Computed values

Formula & Space group & Case & Theory & Isomeric shift of iridium referred to Ir metal [mm/s] \\
\hline
Al4Ir2CoLa & R-3m & Mössbauer hyperfine parameters of 193Ir & r2SCAN & 0.68 \\
PdIrLaSi2 & I-4m2 & Mössbauer hyperfine parameters of 193Ir & r2SCAN & 0.05 \\
IrK2Rb2O4 & C2/m & Mössbauer hyperfine parameters of 193Ir & r2SCAN & 1.82 \\
MgRuIrO6 & P-31c & 193Ir Mössbauer spectrum & r2SCAN & -0.12 \\
Ir3WY2 & P63/mmc & Mössbauer hyperfine parameters of 193Ir & r2SCAN & 1.26 \\
In3IrLa6 & Pnnm & Mössbauer hyperfine parameters of 193Ir & r2SCAN & 2.76 \\
Ir2ScSi2 & I4/mmm & Mössbauer hyperfine parameters of 193Ir & r2SCAN & -0.03 \\
Ag2IrSc3 & Cmmm & Mössbauer hyperfine parameters of 193Ir & r2SCAN & 1.91 \\
IrMo3Ti4 & Pmmm & Mössbauer hyperfine parameters of 193Ir & r2SCAN & 1.48 \\
Au2AgIrBa6 & R3 & Mössbauer hyperfine parameters of 193Ir & r2SCAN & 3.09 \\
Ir & P42/mnm & Mössbauer hyperfine parameters of 193Ir & r2SCAN & 0.08 \\
GaIrHf2 & P21/m & Mössbauer hyperfine parameters of 193Ir & r2SCAN & 2.04 \\
Ag3IrLa4 & P4/mmm & Mössbauer hyperfine parameters of 193Ir & r2SCAN & 2.22 \\
PtIrFe2 & I4/mmm & Mössbauer hyperfine parameters of 193Ir & r2SCAN & 0.30 \\
Ir2YLaGe4 & Immm & Mössbauer hyperfine parameters of 193Ir & r2SCAN & 0.17 \\
InIrSe3 & R-3 & 193Ir Mössbauer spectrum & r2SCAN+rVV10 & -0.98 \\